First-principles data

Task: estimate the DD-r2SCANH result for rhombohedral Li$_2$TlPBr$_6$ [R$\bar{3}$, rhombohedral].
Answer: theoretical band gap 3.59 eV

Task: estimate the r2SCAN meta-GGA result for SrLa2Se2F4 [I4/mmm].
Answer: lattice constant a 4.133 Å, lattice constant c 20.19 Å, density 5.771 g/cm³ and mean distance to the nearest neighbour 2.655 Å

Task: estimate the RPA@r2SCAN result for rhombohedral Bi$_2$SSe$_2$ [R$\bar{3}$m, rhombohedral].
Answer: formation energy -0.44 eV/atom

Task: estimate the DFT (PBEsol) result for tetragonal TaTiPd$_2$ [P4mm, tetragonal].
Answer: bulk modulus 193 GPa

Q: What does HSE06 hybrid DFT give for monoclinic SrCa$_5$Se$_6$ [C2/m, monoclinic]?
A: The theoretical smallest direct gap is 3.727 eV and the hole mass (harmonic mean over directions) is 0.410 m_e.

Task: estimate the rVV10 result for Sn3PbCl4I4 [P1] (remark: doubtful: it relaxed to a cell whose proportions differ from the given one's by over 8%).
Answer: longitudinal speed of sound in a polycrystal 2.339 km/s, transverse speed of sound in a polycrystal 1.021 km/s and elastic Debye temperature 104.6 K

Task: estimate the r2SCAN+D3(BJ) result for monoclinic Zr$_2$PtSe$_3$STe$_2$ [Cm, monoclinic].
Answer: density 6.581 g/cm³, mean distance to the nearest neighbour 2.587 Å, lattice constant a 19.02 Å, lattice constant b 3.811 Å, lattice constant c 6.281 Å and β of the conventional cell 91.83 °

Q: What does DFT (PBEsol) give for ilmenite-type ZnTiO$_3$ [R$\bar{3}$, rhombohedral] (remark: without LO-TO splitting)?
A: The highest zone-center phonon is 686 cm-1.